Calculated properties

one Ti atom replacing Hf in the TiN(111)/o-Hf$_{0.5}$Zr$_{0.5}$O$_2$/TiN(111) structure with 5.6 added O per nm², 7.7 Å from the electrode's outer plane at interface 1, in the orthorhombic Hf0.5Zr0.5O2, at a site bonded to 7 O, 6.3×10¹³ per cm² by HSE06 (remark: one site in one model; includes a false magnetism of the electrode) => defect charge state in electronic equilibrium with the electrode -1 e, electron transfer to the electrode from the defect (QTAIM/Bader), number of electrons -0.39, shortest bond length of the Ti atom, to O 2.03 Å, charge state of the Ti atom by Bader charge partitioning 2.11 e